Computed values

Task: estimate the HSE06 result for the V_Ti^{0} defect in Ti2TaMo6 (C2/m, monoclinic) (27-atom cell, from the pure elements) (remark: doubtful: it includes the strain energy of another functional's geometry).
Answer: formation energy 3.36 eV

Task: estimate the HSE12s result for a sheet of VPO5.
Answer: theoretical widest gap near the Fermi level 3.660 eV and theoretical gap between filled and empty levels 3.660 eV

Q: What does GGA-PBEsol give for chromium tetraboride (Immm, orthorhombic)?
A: The density of states within about 0.4 eV of the Fermi level is 0.129 states/eV per atom.

Q: What does r²SCAN give for the (11-20) surface of MgCdTe2 (R3m) (9.2 Å film)?
A: The theoretical smallest direct gap is 2.386 eV.

Q: What does PBEsol+DMFT give for a Fe2Pt2Pd5(010) slab (C2/m, monoclinic) (3.8 Å film)?
A: The largest lasting moment of a d shell in the paramagnet is 3.030 μB and the largest instantaneous moment of a d shell is 3.131 μB.

Task: estimate the HSE06 result for the Sb_Sn defect in MgTl2SnS4 (I-42m, tetragonal) (1 in 4).
Answer: theoretical widest gap near the Fermi level 0.825 eV, theoretical gap between filled and empty levels 0.422 eV, net spin moment of the cell 1 μB and largest spin moment on one atom 0.156 μB

Task: estimate the GGA-PBEsol result for the (100) surface of AcHO2 (P21) (8.5 Å film).
Answer: ionization energy 4.48 eV

Q: What does r²SCAN give for a RhPt5(100) slab (Cmmm, orthorhombic) (5.8 Å film)?
A: The work function is 5.64 eV.

Q: What does GGA-PBEsol give for the Te_Se defect (site 1 of 3) in CdHg3Se4 (Pmn2_1, orthorhombic) (1 in 16)?
A: The substitution energy is 0.25 eV.

Task: estimate the rMS-RPBEl result for Zr2HfMoC4 (P2/m, monoclinic).
Answer: density of states within about 0.4 eV of the Fermi level 0.343 states/eV per atom

Q: What does GGA-PBEsol give for ZnCdHg2S3Se (Pm)?
A: The formation energy is -0.43 eV/atom.

Task: estimate the revPBE0 result for the V_Ag^{0} defect in CsMgAgSe2 (C2/m, monoclinic) (30-atom cell).
Answer: theoretical gap between filled and empty levels 2.166 eV, net spin moment of the cell 1 μB and largest spin moment on one atom 0.281 μB

Q: What does r2SCAN+rVV10 give for the Rh_Ir defect in LaCuIrGe2 (I-4m2, tetragonal) (1 in 5)?
A: The density of states within about 0.4 eV of the Fermi level is 0.604 states/eV per atom.

Q: What does r²SCAN give for a neutral Sb-on-Ni antisite in Ni3Sb (Pm-3n) (32-atom cell, Ni-rich)?
A: The formation energy is 1.77 eV.

Q: What does PET-OMat-S (machine-learned potential) give for a SrRh2Ga2(010) slab (Fddd, orthorhombic) (5.2 Å film)?
A: The surface energy is 1.09 J/m2.

Task: estimate the LDA result for the Sb_In^{0} defect (next to 4 As) in In2Al4As3Sb3 (P3m1, trigonal) (48-atom cell, from the pure elements) (remark: doubtful: it includes the strain energy of another functional's geometry).
Answer: formation energy 1.69 eV

Task: estimate the HISS+SOC result for Ca3W2N6 (I4/mmm, tetragonal).
Answer: theoretical band gap 0.00 eV

Task: estimate the GGA-PBEsol result for a Ti6CoCu5(010) slab (Cmm2, orthorhombic) (6.5 Å film).
Answer: theoretical band gap 0.00 eV

Q: What does GW (G0W0@r2SCAN) give for InAlPSb (Cc)?
A: The theoretical smallest direct gap is 1.686 eV.

Task: estimate the AM05 result for a BaLa2Se3(10-10) slab (P-3m1, trigonal) (15.0 Å film).
Answer: density of states within about 0.2 eV of the Fermi level 0.631 states/eV per atom

Q: What does AK13 give for the N_O defect in Cu2CdO4 (I4_1/a, tetragonal) (1 in 16)?
A: The net spin moment of the cell is 1 μB and the largest spin moment on one atom is 0.656 μB.

Q: What does r²SCAN give for Ga4AlP4As (I-4m2, tetragonal)?
A: The theoretical smallest direct gap is 1.724 eV.

Task: estimate the PET-MAD-S 1.6 (machine-learned potential) result for a Si3C2Ge(010) slab (Cm, monoclinic) (9.3 Å film).
Answer: surface energy 1.43 J/m2

Q: What does r²SCAN give for Ti2FeIn (P4/mmm, tetragonal)?
A: The volume is 15.9 Å³/atom.